First-principles data

Calculations on the gas-phase reaction AlCl2(hfac) → AlCl2 + hfac (hfac: hexafluoroacetylacetonato) with r²SCAN-D4//PBE0-D3(BJ) (remark: not checked against measurements) yield a reaction enthalpy for bond cleavage at 298 K of 562.2 kJ mol⁻¹.

Calculations on a surface Rh atom (bonded to 9 Rh, and to Cl of the adsorbate; level with the adsorbate-free surface's top heavy atom; one of 2 alike) beside reacted AlCl3 (split into AlCl2 (on Rh) and Cl (on Rh)) on pristine rhodium (111) substrate (adsorption density 1.01 nm⁻²) with RPBE ΔSCF on r²SCAN+rVV10 geometries (remark: its lab check passed, but had no case like this; other products may be lower) yield a binding energy of the Rh 3d5/2 photoemission line (zero at the Fermi level, calibrated using one measured line) of 306.89 eV and a XPS chemical shift of Rh 3d5/2 from the substrate component of -0.33 eV.

Calculations on the gas-phase abstraction Ru(dmpd)2 + H → Ru(CH3C(CH2)CHC(CH2)CH2)(dmpd) + H2 (dmpd: 2,4-dimethylpentadienyl) with transition-state theory with Eckart tunneling on r²SCAN-D4//ωB97X-D3(BJ) (remark: not checked against measurements) yield a log10 of the high-pressure-limit rate constant (cm³ molecule⁻¹ s⁻¹) at 100 °C of -11.1, a log10 of the high-pressure-limit rate constant (cm³ molecule⁻¹ s⁻¹) at 200 °C of -11.0, a log10 of the high-pressure-limit rate constant (cm³ molecule⁻¹ s⁻¹) at 300 °C of -10.9 and a log10 of the high-pressure-limit rate constant (cm³ molecule⁻¹ s⁻¹) at 400 °C of -10.8.

Calculations on Ga_Al in sapphire (Al2O3) (charge +1, spin 1/2, about C1 symmetry, nucleus: Al with 6 O at 1.82 to 2.00 Å, 1.85 Å from the atom with the most spin) with PBEsol on HSE06 geometries (remark: the isotropic part lacks core polarization) yield a ²⁷Al Fermi contact coupling A_iso of -16.4 MHz and an axial part b of the aluminum-27 hyperfine interaction (A∥ = A_iso + 2b) of 0.40 MHz.

Calculations on an O atom (neighbours Ga at 1.92 Å (which has 5 O), Zn at 1.97 Å (3 O), In at 2.30 Å (5 O), In at 2.37 Å (6 O); 3.67 Å from the defect) at an O vacancy (charge +2; the missing O was bonded to 1 In, 1 Ga and 1 Zn; nearest metals Zn at 2.3 Å, Zn at 2.8 Å, Ga at 3.0 Å, Ga at 3.0 Å and In at 3.2 Å) in amorphous InGaZnO4 quenched at 3 K/ps with LAK ΔSCF on r²SCAN geometries (remark: not checked against measurements; a learned potential made the glass; without the cell's charged background, about 0.2 eV higher per unit of positive charge) yield a XPS chemical shift ΔEb of the O 1s level relative to its mean in the defect-free film of 0.56 eV.

Calculations on Hf(OiPr)4 adsorbed on Ru(0001), with a full layer of H in fcc hollows (adsorbed without dissociation, 0.63/nm²) with vdW-DF2 (remark: not checked against measurements; counts from the monomer, though the vapour can be largely dimers) yield an electronic adsorption energy ΔE_ads, exothermic negative of -0.95 eV.

Calculations on the reaction O-H* + O-Hf(NEtMe)3* → (O)2Hf(NEtMe)2* + HNEtMe (later ligand exchange; following O-H* + Hf(NEtMe)4 → O-Hf(NEtMe)3* + HNEtMe; the grafted Hf is bonded to two O of the surface) on hydroxylated monoclinic HfO2(-111) with 2.3 terminal and 2.3 bridging OH/nm² (in-plane supercell area 1.31 nm²) with r²SCAN+rVV10 yield a Bader charge of the reacting O atom at the transition state of -1.30 e, a Bader charge of the reacting H atom at the transition state of 0.57 e and a Bader charge of the reacting N atom at the transition state of -1.23 e.

With r2SCAN, we obtain for Re_Ga in GaN (ground-state structure at each charge state q) (remark: not checked against measurements) a relaxation volume for q = +2, EF at the VBM of 6.1 Å3, a relaxation volume in charge state +2 with the Fermi level at the conduction band minimum of 17.5 Å3, a dΔE_f/dε for (001) in-plane biaxial strain (positive in tension), q = +2, εF = 0 at the VBM of -194 meV/% and a strain sensitivity of the charged-state formation energy at the VBM, q = +2, uniaxial tensile stress along [100], signed per unit tensile strain of -66 meV/%.

With r2SCAN, we obtain for WSi2 in I4/mmm (C11b structure, under a constant hydrostatic tension of 2 GPa, in shear on (110) along [1-11], other stresses relaxed, stress and strain counted from the hydrostatic state) a normal strain εn across the shear plane at γ = 1.4% of 0.0 %, a normal strain εn across the shear plane at γ = 3.5% of 0.1 %, a normal strain εn across the shear plane at γ = 7% of 0.4 %, a normal strain εn across the shear plane at γ = 10.5% of 0.9 %, a normal strain εn across the shear plane at γ = 14% of 1.5 % and a normal strain εn across the shear plane at γ = 17.5% of 2.3 %.

Calculations on the gas-phase dissociative electron attachment e⁻ + WO2(OMe) → WO2⁻ + OCH3 with ωB97M-V//ωB97X-D3(BJ) (remark: not checked against measurements) yield a thermochemical threshold at 0 K of 2.67 eV.

With transition-state theory on r²SCAN+rVV10, we obtain for the reaction Ge2H6(g) → GeH3* + GeH3* (dissociative adsorption; the two halves go to facing atoms of two dimer rows) at whichever two nearby dimer atoms give the lowest path (bare Si and bare Si) on clean Si(001)-2×1 (2.36 nm² cell) (remark: this method missed its lab check on barriers; a state with two lone dangling bonds may have a lower, spin-polarized form) a log10 k_ads→TS (k in s⁻¹) at 800 °C of 9.7 and a log10 k_ads→TS (k in s⁻¹) at 1000 °C of 10.2.

With LAK on r²SCAN geometries, we obtain for 4H-SiC (P63mc) with Sn on 2.08% of the C sites (1.0×10²¹ cm⁻³) (periodic array of neutral dopants, site beside 4 Si (hexagonal), at the undoped r2SCAN lattice, site symmetry 3m, no spin-orbit coupling) (remark: not checked against measurements; another form is close in energy, and other methods may prefer it; the valence band edge is ill-defined) a doping shift ΔEv of the lowest-energy component of the split VB edge of -0.225 eV, a Bloch spectral weight of the lowest level of the split VBM of 69 %, a dopant-induced energy shift of the second-lowest-lying state split from the valence-band edge of 0.845 eV and a spectral weight in the next-to-lowest level arising from valence band edge splitting of 25 %.

With LDA, we obtain for Ca4Zr3O10 in P21/c, no. 14 (remark: the Ruddlesden-Popper cell can't hold tilts that may lower it) a low-frequency dielectric constant (at 0 K) of 25.0.

With r²SCAN+rVV10, we obtain for CF4 on the (0001) surface of θ-TaN with a full NH layer in the positions of the next N (adsorbed without dissociation, 1.12/nm²) (remark: an idealized termination) a surface distortion energy of 0.00 eV, an E(adsorbate in adsorbed geometry) − E(relaxed free adsorbate) of 0.00 eV, an adsorbate-surface interaction energy E_int at the adsorbed geometry of -0.21 eV, a nonlocal dispersion contribution to the adsorption energy of -0.17 eV, a ZPE change on adsorption of 0.01 eV and a highest harmonic vibrational frequency of the adsorbate of 1241 1/cm.

With HSE06, we obtain for V_O in rutile TiO2 in P42/mnm, no. 136 (charge +1, spin 1/2, about Cs symmetry, nucleus: Ti with 6 O at 1.87 to 2.02 Å, 2.82 Å from the atom with the most spin) (remark: not checked against measurements; the defect's images may have set the spin's place; its structure isn't quite that of the measured centre) a ⁴⁷Ti quadrupolar coupling constant of 24.1 MHz and an electric field gradient asymmetry parameter of 0.20.

With r²SCAN+rVV10, we obtain for H2 adsorbed on β-Si3N4(0001) with 6.0 OH and 6.0 NH per nm², carrying the product of O-H* + Ru(EtCp)2 → O-Ru(EtCp)* + EtCpH (in-plane cell area 1.50 nm²) (remark: includes a rearrangement of the surface; the slab has a lower form) a shortest adsorbate–surface H–Ru distance (H of the adsorbate, Ru of the surface) of 1.74 Å, a (d_ads − d_gas)/d_gas for the molecule's most stretched H-H bond of 14 % and a net molecular charge in the adsorbed state (Bader partitioning) of -0.03 e.

With HISS, we obtain for an N vacancy in the near-interface region of Si3N4 on polar-face Al0.25Ga0.75N (1.2 Å into the amorphous Si3N4 from interface 1, the metal face, (0001), of Al0.25Ga0.75N against Si3N4, total charge +1, reaction: the N vacancy + H2 → 2 H on its cations) (remark: one path at one site in one model; not checked against measurements) an energy barrier from the initial state to the transition state of 0.49 eV, an energy of the transition state relative to the final state of 2.55 eV and a ΔE_rxn of -2.07 eV.

With r²SCAN on r²SCAN+rVV10 geometries, we obtain for the reaction Si-N + H2O → Si-OH + H-N of one molecule with one Si-N bond in amorphous SiBCN network in which 8% of the atoms are hydrogen (simulation cell Si28B24N54C8H10) (for cleavage of one 1.84 Å bond selected for a low transition-state energy, where the attacked Si has 4 N neighbors and the departing N has 3 Si neighbors, with angles of 108° and 129° to the bond at that N) (remark: barely checked against measurements; the glass is a bond-switching model; this glass's gap and easiest reactions may be those of defects; probably about 0.2 eV too low, to judge by coupled cluster on molecules) an energy of the activated complex relative to the free gas and the bare glass of -0.14 eV and a transition-state energy above the molecule's lowest state beside the bond of 0.57 eV.

With TASK, we obtain for an O vacancy near the interface of amorphous Al2O3 on amorphous SiO2 (4.4 Å into the amorphous Al2O3 from interface 1, at a site bonded to 3 Al) (remark: one site in one model; includes a wider rearrangement of the stack; the same calculation in HSE06 missed its lab check) a Hubbard U of the defect level, U_eff, with q = 0 as the middle charge state of 2.22 eV.

Calculations on the aqueous oxidation of the Ge-Sn bond of GeF3-SnH3 (a cluster model of GeSn) by peracetic acid (3 further explicit waters, etchant at 1 mol/L, multistep oxidation) with ωB97M-V/SMD//B3LYP-D4 (remark: this method missed its lab check) yield a gas-phase electronic term ΔE‡_gas of the Gibbs energy of activation at 25 °C of 187.6 kJ mol⁻¹, a contribution of implicit solvation to the free energy of activation at 25 °C of -93.6 kJ mol⁻¹, a ΔZPE term of the free-energy barrier ΔG‡ at 25 °C of -10.2 kJ mol⁻¹, a ΔH‡_thermal (25 °C, excl. ZPE) of 2.7 kJ mol⁻¹ and a contribution of the entropy of activation to ΔG‡ at 25 °C (−TΔS‡) of -6.2 kJ mol⁻¹.

Calculations on Si-F cleavage by H2O(l) in SiH3-F (microsolvated by 3 additional waters, in pure water, associative channel) with LC-ωPBE-D3(BJ)/SMD//B3LYP-D4 (remark: this method missed its lab check; the change with temperature is unreliable) yield a log10 of the pseudo-first-order Eyring rate constant per bond in s⁻¹ at 80 °C in pure water of 2.9 and a log10 of the pseudo-first-order Eyring rate constant per bond in s⁻¹ at 160 °C in pure water of 3.4.

With HSE06 on r²SCAN geometries, we obtain for an O atom (bonded to 2 In and 1 Ga; to 3 In and 1 Ga without the defect; 3.45 Å from the defect) at an O vacancy (charge 0; the missing O was bonded to 3 In and 1 Ga; nearest metals In at 1.9 Å, In at 2.2 Å, In at 2.5 Å, Ga at 3.1 Å and Ga at 3.5 Å) in amorphous indium-gallium oxide (3:1 In:Ga) (remark: such values missed their lab check; a learned potential made the glass; it may ionize in a larger cell; includes a lasting rearrangement of the glass) a ¹⁷O quadrupole coupling C_Q (eQV_zz/h) of 4.66 MHz.

Calculations on the gas-phase dissociative ionization e⁻ + MoO2Et → MoO2⁺ + C2H5 + 2 e⁻ with CCSD(T)//ωB97X-D3(BJ) (remark: not checked against measurements; some of this molecule's thresholds have a large triples correction) yield a thermochemical threshold at 0 K of 11.62 eV.

Calculations on an O atom (bonded to 1 In, 2 Ga and 1 Zn; 2.87 Å from the defect) at interstitial H (charge -1; as a hydroxyl; nearest metals Ga at 2.5 Å, In at 2.7 Å, Ga at 2.8 Å, In at 3.0 Å and Zn at 3.1 Å) in a-InGaZnO (In:Ga:Zn = 1:1:2) with LAK on r²SCAN geometries (remark: such values missed their lab check; a learned potential made the glass; the structure isn't a minimum in HSE06; metals trap two of the electrons, and in HSE06 such forms are almost never as stable as charge +1; includes a lasting rearrangement of the glass) yield a ¹⁷O quadrupole coupling C_Q (eQV_zz/h) of 2.43 MHz.